First-principles data

a free-standing (101) film of 6 cation layers cut from tetragonal (P42/nmc) HfO2 (indexed on a 3.6 × 3.6 × 5.2 Å cell, bare, doped with 2 In for Hf and 1 O vacancy per 45 Å² cell, dopants in the second cation layer) was studied in one-shot HSE06 on r2SCAN+rVV10 orbitals and geometries (remark: the same calculation in r2SCAN+rVV10 missed its lab check; the doped film is only metastable; the doped film is only metastable with the dopants in the middle), where its segregation energy from the film's middle (negative if favorable) equals -0.838 eV per In.